First-principles data

GeSi3 (P-4m2, tetragonal), +1% isotropic strain within the (100) plane by GGA-PBE → lowest optical phonon at the zone centre (negative if imaginary) 125.3 cm⁻¹